Compound & System & Functional & Remark & Result \\
\hline
rupture of the Si–O linkage of Si(CH2Cl)(CH3)2–OSiH3 by aqueous F⁻, as a cluster model of a silylated oxide or low-k film & associative attack at 1 molar etchant, with 3 more water molecules included explicitly & ωB97M-V/SMD//B3LYP-D4 & this method missed its lab check & electronic energy of the entrance-channel complex relative to the separated-reactant asymptote -29.0 kJ/mol; electronic energy of TS1 (Si–F bond formation) relative to the isolated reactants 9.7 kJ/mol; relative electronic energy of the adduct intermediate (separated reactants set to zero) -8.0 kJ/mol; electronic energy ΔE of the second TS (rupture of the Si–O bond) measured from the separated reactants 4.9 kJ/mol; electronic energy of the product complex relative to the isolated reactants 2.6 kJ/mol \\
the aqueous oxidation of the Ge-Si bond of GeH2(SiH3)-SiH3 (a cluster model of SiGe) by H2O2 & 6 further explicit waters, etchant at 1 mol/L, multistep oxidation & ωB97M-V/SMD//B3LYP-D4 & this method missed its lab check & electronic energy of the entrance-channel complex relative to the separated-reactant asymptote -22.6 kJ/mol; electronic energy of TS1 (Si–O bond formation) relative to the isolated reactants 40.7 kJ/mol; electronic energy of the first intermediate relative to the separated reactants (with the bond whole) 33.4 kJ/mol; electronic energy ΔE of the second TS (rupture of the Ge–Si bond) measured from the separated reactants 69.4 kJ/mol; electronic energy of the second intermediate relative to the separated reactants (with the bond broken and nothing in its place) 47.7 kJ/mol; electronic energy of the third transition state relative to the separated reactants (Ge-O forms, O-O breaks and H transfer) 73.4 kJ/mol \\
attack of H3PO4(aq) that breaks the Si–N bond of SiF3-N(SiH3)2 (a cluster representing silicon nitride) & associative attack at 1 molar etchant, with 4 more water molecules included explicitly & ωB97M-V/SMD//B3LYP-D4 & this method missed its lab check & electronic energy of the entrance-channel complex relative to the separated-reactant asymptote -37.8 kJ/mol; electronic energy of TS1 (Si–O bond formation) relative to the isolated reactants -38.7 kJ/mol; electronic energy of adduct IM1 with respect to the separated reactants -62.5 kJ/mol; Eel(TS2, H transfer) − Eel(separated reactants) -25.6 kJ/mol; ΔE_elec of INT2 (adduct) vs. separated reactants -49.2 kJ/mol; ΔEel of the Si–N bond-breaking transition state TS3 vs. separated reactants -43.5 kJ/mol \\
Si-Si bond breaking in SiH(OH)-Si by HF/H3O⁺ in water, edge site, ten-atom Si cage with H termination, (100)-face cluster model & 3 additional explicit water molecules, 1 M preassociated etchant, associative pathway & ωB97M-V/SMD//B3LYP-D4 & this method missed its lab check & electronic energy of the entrance-channel complex relative to the separated-reactant asymptote -45.3 kJ/mol; Eel(TS1) − Eel(separated reactants) for Si–F bond formation with H transfer -3.6 kJ/mol; relative electronic energy of the adduct intermediate (separated reactants set to zero) -10.6 kJ/mol; electronic energy of the second transition state relative to the separated reactants, Si-Si breaks and 2 H transfers 26.6 kJ/mol; electronic energy of the product complex relative to the isolated reactants -135.8 kJ/mol \\
the aqueous cleavage of the Si-Si bond of Si(SiH3)(OH)2-SiH3 (a cluster model of silicon) by HF with HCl & 3 further explicit waters, etchant at 1 mol/L, its parts already together, associative path & ωB97M-V/SMD//B3LYP-D4 & this method missed its lab check & electronic energy of the entrance-channel complex relative to the separated-reactant asymptote -50.4 kJ/mol \\
aqueous cleavage of the Si-O bond of Si(C(CH3)3)(OH)2-OSiH3 (a cluster model of a low-k film or a silane's monolayer) by water & associative reaction in pure water with 3 more waters included explicitly & ωB97M-V/SMD//B3LYP-D4 & this method missed its lab check & electronic energy of the entrance-channel complex relative to the separated-reactant asymptote -40.8 kJ/mol; TS1 electronic energy relative to infinitely separated reactants (Si-O bond forming, 2 H transfers) 54.7 kJ/mol; relative electronic energy of the adduct intermediate (separated reactants set to zero) 50.6 kJ/mol; relative electronic energy of transition state 2 (Si-O scission and H transfer, separated reactants as zero) 53.2 kJ/mol; electronic energy of the product complex relative to the isolated reactants -23.2 kJ/mol \\
Si-Si scission by HF2⁻(aq) (Si model cluster: SiH(SiH3)2-SiH3) & associative attack at 1 molar etchant, with 6 more water molecules included explicitly & ωB97M-V/SMD//B3LYP-D4 & this method missed its lab check & electronic energy of the entrance-channel complex relative to the separated-reactant asymptote -18.7 kJ/mol; electronic energy of TS1 (Si–F bond formation) relative to the isolated reactants 34.5 kJ/mol; electronic energy of adduct IM1 with respect to the separated reactants 24.5 kJ/mol; electronic energy of the second intermediate (bond cleaved, new group on the central atom) relative to the separated reactants 67.1 kJ/mol; electronic energy change from the separate reactants to transition state 3 (2 hydrogen transfers) 82.7 kJ/mol; electronic energy of the product complex relative to the isolated reactants -84.9 kJ/mol \\
aqueous germanium–germanium bond oxidation in the Ge(OH)2F–GeH3 cluster model of Ge with peracetic acid as the oxidant & explicit solvation by 3 extra waters, 1 molar etchant, oxidation in more than one elementary step & ωB97M-V/SMD//B3LYP-D4 & this method missed its lab check & electronic energy of the entrance-channel complex relative to the separated-reactant asymptote -45.2 kJ/mol; TS1 electronic energy relative to infinitely separated reactants (Ge-O bond forming, 2 H transfers) 7.9 kJ/mol; electronic energy of adduct IM1 with respect to the separated reactants -29.3 kJ/mol; relative electronic energy of TS2 (Ge–O bond forming, separated reactants = 0) -7.7 kJ/mol; ΔE_elec of INT2 (adduct) vs. separated reactants -20.6 kJ/mol; electronic energy of the product complex relative to the isolated reactants -413.7 kJ/mol \\
the aqueous cleavage of the Si-N bond of Si(NHSiH3)2(OH)-NHSiH3 (a cluster model of silicon nitride) by HO2⁻ (keeping its O-O bond) & 3 further explicit waters, etchant at 1 mol/L, associative path & ωB97M-V/SMD//B3LYP-D4 & this method missed its lab check & electronic energy of the entrance-channel complex relative to the separated-reactant asymptote -67.0 kJ/mol; electronic energy of TS1 (Si–O bond formation) relative to the isolated reactants -34.9 kJ/mol; electronic energy of adduct IM1 with respect to the separated reactants -57.3 kJ/mol; Eel(TS2, H transfer) − Eel(separated reactants) -15.8 kJ/mol; ΔE_elec of INT2 (adduct) vs. separated reactants -40.5 kJ/mol; electronic energy of INT3 (adduct) relative to the separated reactants -41.5 kJ/mol \\
aqueous cleavage of the Ge-H bond of GeH2(GeH3)-H (a cluster model of germanium) by HF with H3O⁺ & 1 M pre-complexed etchant, +3 explicit H2O, direct reaction, no adduct formed & ωB97M-V/SMD//B3LYP-D4 & this method missed its lab check & electronic energy of the entrance-channel complex relative to the separated-reactant asymptote -21.5 kJ/mol; ΔE_elec of the TS relative to the reactant asymptote, Ge-F forms, Ge-H breaks, 3 H transfers 85.5 kJ/mol; electronic energy of the product complex relative to the isolated reactants -29.0 kJ/mol \\